First-principles data

r2SCAN+U predicts that the (100) surface of Mn2Ge3O8 (C2/m) has an ionization potential of 4.4 eV.
r2SCAN meta-GGA gives the (100) surface of InAl2P3 (Imm2) an ionization potential of 5.8 eV.
r2SCAN meta-GGA predicts that the orthorhombic Cu2HgIn2S5(010) surface (C2221, no. 20) has an ionization potential of 4.8 eV.
r2SCAN+rVV10 gives the monoclinic Ag2HgSiTe2S2(100) surface (C2, no. 5) an ionization potential of 5.0 eV.
r2SCAN meta-GGA gives the (0001) surface of Ba5Ta4O15 (P-3m1) an ionization potential of 5.0 eV.
r2SCAN+rVV10 predicts that the tetragonal AgIn3Sb2Te2(001) surface (P-4m2, no. 115) has an ionization potential of 5.4 eV.
r2SCAN+rVV10 gives the tetragonal Cd3BeTe4(102) surface (I-42m, no. 121) an ionization potential of 5.5 eV.
r2SCAN+rVV10 gives the orthorhombic NaAgTe(101) surface (Pnma, no. 62) an ionization potential of 3.8 eV.